Computed values

BN (space group F-43m), complex formed by substitutional carbon on the boron site and substitutional carbon on the nitrogen site (C_B–C_N), charge +1, spin 1/2, about Cs symmetry, nucleus: B with 3 N at 1.55 to 1.59 Å and 1 C at 1.60 Å, 1.6 Å from the atom with the most spin, mean of 2 alike | DFT-HSE06 (remark: in a test radical the isotropic part was over 25% off the all-electron value) | principal ¹¹B hyperfine value (smallest in size): -1.81 MHz | principal ¹¹B hyperfine value (middle in size): -10.0 MHz | principal ¹¹B hyperfine value (largest in size): -11.1 MHz | core-polarization part of the isotropic ¹¹B hyperfine coupling: -1.07 MHz
4H-SiC (space group P63mc), B on C's site next to Mg on Si's site, 4H polytype, charge -2, spin 1/2, on the quasi-cubic site of C and the quasi-cubic site of Si, about C3v symmetry, nucleus: B with 3 Si at 1.89 to 1.90 Å and 1 Mg at 2.21 Å, part of the defect and with the most spin | DFT-HSE06 (remark: in a test radical the isotropic part was over 25% off the all-electron value) | principal ¹¹B hyperfine value (smallest in size): 3.73 MHz | principal ¹¹B hyperfine value (middle in size): 3.73 MHz | principal ¹¹B hyperfine value (largest in size): 104 MHz | core-polarization part of the isotropic ¹¹B hyperfine coupling: -44.2 MHz